| Crystal | Space group | System | Functional | Remark | Result |
|---|---|---|---|---|---|
| Sr₂MgMn₂As₂O₂ | I4/mmm, No. 139 | - | r²SCAN | - | calculated band gap 1.0 eV |
| C2/m Ga2O3(100) on P42/mnm MnO2(110) | - | - | r2SCAN+rVV10 with HSE06 band edges | - | valence offset (film less substrate) 0.384 eV; conduction offset (film less substrate) 2.78 eV |
| orthorhombic Cr₃C₂(001) on a cubic CaTe(100) substrate | - | - | r2SCAN+rVV10 | - | shortest distance across 2.70 Å; interface dipole 1.57 eV |
| LaSc26Bi13 | Amm2 | - | r2SCAN+rVV10 | the magnetic order is undecided | magnetic moment 0.2 μB/atom |
| hexagonal AlN(11-20)/orthorhombic Sr₂Sn(100) interface | - | - | r2SCAN+rVV10 with HSE06 band edges | - | valence offset (film less substrate) -3.33 eV; conduction offset (film less substrate) 1.78 eV |
| cubic Pt(100) on a cubic NbO(100) substrate | - | - | r2SCAN+rVV10 | - | work of separation 5.56 J/m²; shortest distance across 2.48 Å; contact potential 2.44 eV |
| NbW₉ | P4/mmm, No. 123 | (111) facet | r²SCAN | - | work function 4.5 eV |
| Fd-3m YRh2(100) on Fm-3m MgS(100) | - | - | r2SCAN+rVV10 | - | shortest distance across 2.41 Å; interface dipole 1.46 eV |